DFT results

Crystal & Method & Remark & Reaction enthalpy ΔH$_{r}$ (298 K) [kJ mol⁻¹] \\
\hline
homogeneous gas reaction MoO$_{2}$F$_{2}$ + SiCl$_{3}$ → MoO$_{2}$F + SiCl$_{3}$F (abstraction route) & r²SCAN-D4//ωB97X-D3(BJ) & the same calculation in ωB97M-V missed its lab check on transition metals' reaction enthalpies & -62.4 \\